{"compound": "Cu", "space_group": "#225", "system": "cleavage along a (111) plane doped with Cr at Cu sites, 4.52 Cr atoms/nm² (1 per 4 primitive surface cells), charge-neutral supercell, cleaved between atomic layers 2.06 Å apart", "method": "RPBE on rescaled r2SCAN geometries", "remark": "not checked against measurements", "relaxed work of separation W_sep (both surfaces combined) [J m⁻²]": 2.30}
{"compound": "gas-phase ion-pair formation e⁻ + Si(OH)(OMe)3 → Si(OH)(OMe)2⁺ + OCH3⁻ + e⁻", "method": "PBE0-D3(BJ)//ωB97X-D3(BJ)", "remark": "not checked against measurements", "thermochemical reaction threshold ΔE(0 K) [eV]": 9.99}